According to r2SCAN+rVV10, a-Ge50S30Ga20 (remark: a learned potential made the glass; this method failed its lab check; its conductivities tend to be low) has an Allen-Feldman thermal conductivity at 300 K of 0.339 W/m·K and a Dth at 300 K of 0.201 mm²/s.
At the r2SCAN+rVV10 level, a-Hf0.5Mg0.26Al0.24O0.65N0.65 (remark: a learned potential made the glass; this method failed its lab check; its conductivities tend to be low) shows an Allen-Feldman thermal conductivity at 300 K of 0.796 W/m·K and a Dth at 300 K of 0.328 mm²/s.
At the r2SCAN+rVV10 level, a-In2O3–WO3–MgO (55 mol% In2O3, 24.8 mol% WO3, 20.2 mol% MgO) (remark: a learned potential made the glass; this method failed its lab check; its conductivities tend to be low) shows an Allen-Feldman thermal conductivity at 300 K of 0.720 W/m·K and a Dth at 300 K of 0.294 mm²/s.
According to r2SCAN+rVV10, a-TiO2–SiO2 (91 mol% TiO2, 9 mol% SiO2) (remark: a learned potential made the glass; this method failed its lab check; its conductivities tend to be low) has an Allen-Feldman thermal conductivity at 300 K of 1.14 W/m·K and a Dth at 300 K of 0.444 mm²/s.
At the r2SCAN+rVV10 level, a-Al2O3–SiO2–B2O3 (41.1 mol% Al2O3, 45 mol% SiO2, 14 mol% B2O3) (remark: a learned potential made the glass; this method failed its lab check; its conductivities tend to be low) shows an Allen-Feldman thermal conductivity at 300 K of 0.980 W/m·K and a Dth at 300 K of 0.483 mm²/s.
According to r2SCAN+rVV10, a-As44Se56 (at.%) (remark: a learned potential made the glass; this method failed its lab check; its conductivities tend to be low) has an Allen-Feldman thermal conductivity at 300 K of 0.154 W/m·K and a Dth at 300 K of 0.114 mm²/s.
According to r2SCAN+rVV10, amorphous Sb57In11Te18Se14 (remark: a learned potential made the glass; this method failed its lab check; its conductivities tend to be low) has an Allen-Feldman thermal conductivity at 300 K of 0.185 W/m·K and a Dth at 300 K of 0.145 mm²/s.
At the r2SCAN+rVV10 level, amorphous Sn66W18Ge16 oxide (remark: a learned potential made the glass; this method failed its lab check; its conductivities tend to be low) shows an Allen-Feldman thermal conductivity at 300 K of 0.601 W/m·K and a Dth at 300 K of 0.273 mm²/s.
According to r2SCAN+rVV10, a-Al0.75Mg0.25O1.18N0.13 (remark: a learned potential made the glass; this method failed its lab check; its conductivities tend to be low) has an Allen-Feldman thermal conductivity at 300 K of 1.54 W/m·K and a Dth at 300 K of 0.619 mm²/s.
At the r2SCAN+rVV10 level, a-Ge5Si26Se56S13 (at.%) (remark: a learned potential made the glass; this method failed its lab check; its conductivities tend to be low) shows an Allen-Feldman thermal conductivity at 300 K of 0.157 W/m·K and a Dth at 300 K of 0.131 mm²/s.
According to r2SCAN+rVV10, amorphous Sn38In35Si27 oxide (remark: a learned potential made the glass; this method failed its lab check; its conductivities tend to be low) has an Allen-Feldman thermal conductivity at 300 K of 0.669 W/m·K and a Dth at 300 K of 0.290 mm²/s.
At the r2SCAN+rVV10 level, amorphous Si57Sr24Al19 oxide (remark: a learned potential made the glass; this method failed its lab check; its conductivities tend to be low) shows an Allen-Feldman thermal conductivity at 300 K of 0.747 W/m·K and a Dth at 300 K of 0.403 mm²/s.